Compound & System & Method & Remark & Result \\
\hline
amorphous SiO2/monolayer MoS2 stack & O vacancy (charge +2; 1.8 Å into the amorphous SiO2 from the interface; nearest its centre are O at 1.9 Å, O at 2.4 Å and Si at 2.6 Å) in a stack & PBEsol on HSE06+D3(BJ) geometries & atoms' shifts narrowly missed their lab check; one small model of the interface; includes a wider rearrangement of the stack & initial-state O 1s binding energy shift due to the defect, for a single atom 2.8 Å from the defect centre 1.74 eV; initial-state S 2p binding energy shift due to the defect, for a single atom 2.9 Å from the defect centre 0.79 eV; initial-state O 1s binding energy shift due to the defect, for a single atom 3.0 Å from the defect centre 1.23 eV; initial-state O 1s binding energy shift due to the defect, for a single atom 3.2 Å from the defect centre 1.49 eV; defect-induced initial-state Si 2p binding-energy shift for one atom 3.5 Å from the defect center (lower-valued of 2 site types at that distance) 1.03 eV; change in Si 2p binding energy on introducing the defect (initial-state model, single atom, higher in value of 2 kinds of site 3.5 Å from the defect centre) 1.36 eV \\
amorphous HfO2 film on amorphous SiO2 & interstitial H (charge +1; 5.8 Å into the amorphous HfO2 from the interface; nearest its centre are H at 0.0 Å, O at 1.0 Å and O at 1.7 Å) in a stack & PBEsol on HSE06 geometries & atoms' shifts narrowly missed their lab check; one small model of the interface & initial-state O 1s binding energy shift due to the defect, for a single atom 1.0 Å from the defect centre 0.59 eV; initial-state O 1s binding energy shift due to the defect, for a single atom 1.7 Å from the defect centre 0.29 eV; initial-state O 1s binding energy shift due to the defect, for a single atom 2.5 Å from the defect centre 0.21 eV; initial-state Hf 4f binding energy shift due to the defect, for a single atom 2.6 Å from the defect centre 0.18 eV; initial-state Hf 4f binding energy shift due to the defect, for a single atom 2.7 Å from the defect centre 0.14 eV; initial-state O 1s binding energy shift due to the defect, for a single atom 2.9 Å from the defect centre -0.07 eV \\
a-SiO2 on a-InGaZnO4 (model 2) & O vacancy with 2 N in place of 2 O beside it (charge +6; 4.0 Å into the amorphous InGaZnO4 from the interface; nearest its centre are N at 1.0 Å, N at 1.0 Å and O at 2.6 Å) in a stack & PBEsol on HSE06 geometries & atoms' shifts narrowly missed their lab check; one small model of the interface; includes a wider rearrangement of the stack; an unsure alignment; atoms move off their sites; the defect has rebonded away from its first site & defect-induced initial-state O 1s binding-energy shift for one atom 2.6 Å from the defect center (lower-valued of 2 site types at that distance) 0.84 eV; change in O 1s binding energy on introducing the defect (initial-state model, single atom, higher in value of 2 kinds of site 2.6 Å from the defect centre) 1.72 eV; initial-state O 1s binding energy shift due to the defect, for a single atom 2.8 Å from the defect centre 0.60 eV; initial-state O 1s binding energy shift due to the defect, for a single atom 2.9 Å from the defect centre 0.57 eV; initial-state Ga 2p binding energy shift due to the defect, for a single atom 3.0 Å from the defect centre 1.22 eV; initial-state O 1s binding energy shift due to the defect, for a single atom 3.1 Å from the defect centre 1.02 eV \\
(111)Si/SiO2 structure (model no. 2) & O dangling bond (backed by one Si) (charge 0; spin moment 1 μB; 0.7 Å into the amorphous SiO2 from the interface; nearest its centre are O at 0.0 Å, Si at 1.6 Å and O at 3.1 Å) in a stack & PBEsol on HSE06 geometries & atoms' shifts narrowly missed their lab check; one small model of the interface; not converged with the cell's size & defect-induced initial-state O 1s binding-energy shift for one atom 3.4 Å from the defect center (lower-valued of 2 site types at that distance) -0.35 eV; change in O 1s binding energy on introducing the defect (initial-state model, single atom, higher in value of 2 kinds of site 3.4 Å from the defect centre) -0.17 eV; initial-state Si 2p binding energy shift due to the defect, for a single atom 3.5 Å from the defect centre -0.34 eV; initial-state Si 2p binding energy shift due to the defect, for a single atom 3.6 Å from the defect centre -0.10 eV; defect-induced initial-state O 1s binding-energy shift for one atom 3.8 Å from the defect center (lower-valued of 2 site types at that distance) -0.30 eV; mean defect-induced chemical shift of the oxygen 1s binding energy (initial state, 2 atoms, higher-valued of 2 environments at 3.8 Å from the defect centre) -0.08 eV \\
amorphous ZrO2 film on amorphous SiO2 & O vacancy (charge +2; 3.1 Å into the amorphous SiO2 from the interface; nearest its centre are O at 1.3 Å, O at 2.1 Å and Si at 2.2 Å) in a stack & PBEsol on HSE06 geometries & atoms' shifts narrowly missed their lab check; one small model of the interface & initial-state O 1s binding energy shift due to the defect, for a single atom 3.5 Å from the defect centre 1.58 eV; initial-state Si 2p binding energy shift due to the defect, for a single atom 3.5 Å from the defect centre 0.78 eV; initial-state O 1s binding energy shift due to the defect, for a single atom 3.6 Å from the defect centre 0.53 eV; defect-induced initial-state O 1s binding-energy shift for one atom 3.7 Å from the defect center (lower-valued of 2 site types at that distance) 0.33 eV; change in O 1s binding energy on introducing the defect (initial-state model, single atom, higher in value of 2 kinds of site 3.7 Å from the defect centre) 0.67 eV \\
amorphous HfO2 film on amorphous In3GaZn2O8 & O vacancy with added 2 H (charge +4; 2.1 Å into the amorphous In3GaZn2O8 from the interface; nearest its centre are H at 1.5 Å, H at 1.6 Å and O at 1.9 Å) in a stack & PBEsol on HSE06 geometries & atoms' shifts narrowly missed their lab check; one small model of the interface; includes a wider rearrangement of the stack; the passivant doesn't stay bonded at the defect & initial-state O 1s binding energy shift due to the defect, for a single atom 2.8 Å from the defect centre 0.80 eV; initial-state Zn 2p binding energy shift due to the defect, for a single atom 2.9 Å from the defect centre 0.95 eV; defect-induced initial-state O 1s binding-energy shift for one atom 3.0 Å from the defect center (lower-valued of 2 site types at that distance) 0.51 eV; change in O 1s binding energy on introducing the defect (initial-state model, single atom, higher in value of 2 kinds of site 3.0 Å from the defect centre) 0.78 eV; initial-state O 1s binding energy shift due to the defect, for a single atom 3.1 Å from the defect centre 1.00 eV; defect-induced initial-state Ga 2p binding-energy shift for one atom 3.1 Å from the defect center (lower-valued of 2 site types at that distance) 0.64 eV \\
amorphous HfO2 on monolayer WS2 & O vacancy (charge 0; 4.2 Å into the amorphous HfO2 from the interface; nearest its centre are Hf at 2.0 Å, O at 2.1 Å and Hf at 2.1 Å) in a stack & PBEsol on HSE06+D3(BJ) geometries & atoms' shifts narrowly missed their lab check; one small model of the interface & initial-state O 1s binding energy shift due to the defect, for a single atom 3.6 Å from the defect centre 0.01 eV \\
(001) silicon with Hf0.5Zr0.5O2 over an interlayer of SiO2 & interstitial H (charge +1; 1.0 Å into the amorphous Hf0.5Zr0.5O2 from the SiO2/Hf0.5Zr0.5O2 interface nearest the channel's lower face; nearest its centre are H at 0.0 Å, O at 1.0 Å and Si at 2.2 Å) in a stack & PBEsol on HSE06 geometries & atoms' shifts narrowly missed their lab check; one small model of the interface & initial-state O 1s binding energy shift due to the defect, for a single atom 3.3 Å from the defect centre 0.64 eV; initial-state Hf 4f binding energy shift due to the defect, for a single atom 3.5 Å from the defect centre 0.19 eV; initial-state O 1s binding energy shift due to the defect, for a single atom 3.5 Å from the defect centre 0.20 eV; initial-state Zr 3d binding energy shift due to the defect, for a single atom 3.5 Å from the defect centre 0.12 eV \\
amorphous Al2O3 film on amorphous In3GaZn2O8 & O vacancy (charge +2; 0.6 Å into the amorphous In3GaZn2O8 from the interface; nearest its centre are O at 2.0 Å, Al at 2.0 Å and In at 2.3 Å) in a stack & PBEsol on HSE06 geometries & atoms' shifts narrowly missed their lab check; one small model of the interface; includes a wider rearrangement of the stack; atoms move off their sites & initial-state O 1s binding energy shift due to the defect, for a single atom 3.5 Å from the defect centre -0.49 eV; initial-state O 1s binding energy shift due to the defect, for a single atom 3.7 Å from the defect centre -0.27 eV; initial-state In 3d binding energy shift due to the defect, for a single atom 3.8 Å from the defect centre -0.03 eV; initial-state Zn 2p binding energy shift due to the defect, for a single atom 3.9 Å from the defect centre 0.27 eV \\
amorphous HfO2 on amorphous InGaZnO4 & O vacancy (charge +2; 3.3 Å into the amorphous HfO2 from the interface; nearest its centre are O at 2.2 Å, O at 2.3 Å and O at 2.4 Å) in a stack & PBEsol on HSE06 geometries & atoms' shifts narrowly missed their lab check; one small model of the interface & initial-state O 1s binding energy shift due to the defect, for a single atom 2.2 Å from the defect centre 0.51 eV; initial-state O 1s binding energy shift due to the defect, for a single atom 2.3 Å from the defect centre 0.54 eV; initial-state O 1s binding energy shift due to the defect, for a single atom 2.4 Å from the defect centre 0.53 eV; initial-state Hf 4f binding energy shift due to the defect, for a single atom 2.4 Å from the defect centre 0.19 eV; mean defect-induced chemical shift of the hafnium 4f binding energy (initial state, 2 atoms at 2.5 Å from the defect centre) 0.25 eV; initial-state O 1s binding energy shift due to the defect, for a single atom 2.5 Å from the defect centre 0.51 eV \\
amorphous Al2O3 film on amorphous InGaZn4O7 & N on O's site with added H (charge +5; spin moment 1 μB; 6.7 Å into the amorphous InGaZn4O7 from the interface; nearest its centre are H at 1.0 Å, N at 1.0 Å and O at 1.6 Å) in a stack & PBEsol on HSE06 geometries & atoms' shifts narrowly missed their lab check; one small model of the interface; includes a wider rearrangement of the stack; an unsure alignment; atoms move off their sites & initial-state O 1s binding energy shift due to the defect, for a single atom 2.9 Å from the defect centre 0.31 eV; initial-state In 3d binding energy shift due to the defect, for a single atom 3.1 Å from the defect centre 0.78 eV; initial-state Zn 2p binding energy shift due to the defect, for a single atom 3.2 Å from the defect centre 1.21 eV; initial-state Zn 2p binding energy shift due to the defect, for a single atom 3.3 Å from the defect centre 0.90 eV; initial-state Zn 2p binding energy shift due to the defect, for a single atom 3.4 Å from the defect centre 1.48 eV; initial-state Zn 2p binding energy shift due to the defect, for a single atom 3.5 Å from the defect centre 0.67 eV \\
GeO2-on-germanium system with (001) substrate orientation & Ge dangling bond (backed by two Ge and one O) with added F (charge 0; 0.1 Å into the Ge from the interface; nearest its centre are F at 0.9 Å, Ge at 0.9 Å and O at 2.1 Å) in a stack & PBEsol on HSE06 geometries & atoms' shifts narrowly missed their lab check; one small model of the interface & initial-state O 1s binding energy shift due to the defect, for a single atom 3.4 Å from the defect centre -0.05 eV; initial-state Ge 2p binding energy shift due to the defect, for a single atom 3.5 Å from the defect centre -0.08 eV; initial-state O 1s binding energy shift due to the defect, for a single atom 3.6 Å from the defect centre -0.18 eV; initial-state O 1s binding energy shift due to the defect, for a single atom 3.7 Å from the defect centre 0.01 eV; mean defect-induced chemical shift of the germanium 2p binding energy (initial state, 2 atoms at 3.8 Å from the defect centre) 0.04 eV; initial-state Ge 2p binding energy shift due to the defect, for a single atom 4.0 Å from the defect centre -0.10 eV \\
(001) silicon with ZrO2 over an interlayer of SiO2 & Si dangling bond (backed by three Si) (charge -1; 0.4 Å into the Si from the Si/SiO2 interface at the channel's lower face; nearest its centre are Si at 0.0 Å, Si at 2.3 Å and Si at 2.4 Å) in a stack & PBEsol on HSE06 geometries & atoms' shifts narrowly missed their lab check; one small model of the interface & mean defect-induced chemical shift of the oxygen 1s binding energy (initial state, 3 atoms, higher-valued of 2 environments at 3.5 Å from the defect centre) -0.24 eV; initial-state Si 2p binding energy shift due to the defect, for a single atom 3.5 Å from the defect centre -0.17 eV; mean defect-induced chemical shift of the silicon 2p binding energy (initial state, 2 atoms at 3.7 Å from the defect centre) -0.33 eV; initial-state Si 2p binding energy shift due to the defect, for a single atom 3.8 Å from the defect centre -0.31 eV; mean defect-induced chemical shift of the silicon 2p binding energy (initial state, 3 atoms at 3.9 Å from the defect centre) -0.30 eV; initial-state O 1s binding energy shift due to the defect, for a single atom 3.9 Å from the defect centre -0.22 eV \\
monoclinic HfO2(001) between TaN(001) electrodes & O vacancy (2.0 Å into the monoclinic HfO2(001) from the electrode's outer plane; nearest its centre are N at 0.2 Å, Hf at 2.0 Å and Hf at 2.0 Å) in a stack & PBEsol on r2SCAN geometries & atoms' shifts narrowly missed their lab check; one small model of the interface; the stack has a lower, rebuilt form; atoms move off their sites & initial-state O 1s binding energy shift due to the defect, for a single atom 3.0 Å from the defect centre -0.01 eV; initial-state N 1s binding energy shift due to the defect, for a single atom 3.0 Å from the defect centre -0.08 eV; initial-state N 1s binding energy shift due to the defect, for a single atom 3.2 Å from the defect centre -0.11 eV; initial-state O 1s binding energy shift due to the defect, for a single atom 3.2 Å from the defect centre -0.15 eV; initial-state Hf 4f binding energy shift due to the defect, for a single atom 3.3 Å from the defect centre -0.02 eV; initial-state O 1s binding energy shift due to the defect, for a single atom 3.3 Å from the defect centre -0.09 eV \\
HfSiO4 on Si(001) & O vacancy (charge 0; 2.8 Å into the amorphous HfSiO4 from the interface; nearest its centre are O at 1.2 Å, Hf at 2.0 Å and O at 2.7 Å) in a stack & PBEsol on HSE06 geometries & atoms' shifts narrowly missed their lab check; one small model of the interface; includes a wider rearrangement of the stack; atoms move off their sites & defect-induced initial-state O 1s binding-energy shift for one atom 3.6 Å from the defect center (lower-valued of 2 site types at that distance) -0.50 eV; change in O 1s binding energy on introducing the defect (initial-state model, single atom, higher in value of 2 kinds of site 3.6 Å from the defect centre) -0.33 eV; initial-state Si 2p binding energy shift due to the defect, for a single atom 3.6 Å from the defect centre 0.05 eV; defect-induced initial-state O 1s binding-energy shift for one atom 3.8 Å from the defect center (lower-valued of 2 site types at that distance) -0.89 eV; change in O 1s binding energy on introducing the defect (initial-state model, single atom, higher in value of 2 kinds of site 3.8 Å from the defect centre) 0.46 eV; initial-state Hf 4f binding energy shift due to the defect, for a single atom 4.2 Å from the defect centre 0.22 eV \\
amorphous HfO2 on amorphous InGa3Zn2O8 & O vacancy with added 2 F (charge 0; 1.4 Å into the amorphous InGa3Zn2O8 from the interface; nearest its centre are F at 1.1 Å, F at 1.5 Å and Ga at 2.0 Å) in a stack & PBEsol on HSE06 geometries & atoms' shifts narrowly missed their lab check; one small model of the interface; includes a wider rearrangement of the stack & initial-state O 1s binding energy shift due to the defect, for a single atom 3.0 Å from the defect centre 0.05 eV; initial-state Zn 2p binding energy shift due to the defect, for a single atom 3.2 Å from the defect centre -0.31 eV; initial-state Ga 2p binding energy shift due to the defect, for a single atom 3.2 Å from the defect centre 0.01 eV; initial-state O 1s binding energy shift due to the defect, for a single atom 3.3 Å from the defect centre 0.10 eV; change in O 1s binding energy on introducing the defect (initial-state model, single-atom value, 3rd highest among 3 kinds of site 3.4 Å from the defect centre) -0.20 eV; initial-state contribution to the defect-induced O 1s binding-energy shift ΔEB of an individual atom 3.4 Å from the defect center (algebraically 2nd highest of 3 distinct shifts at that distance) -0.07 eV \\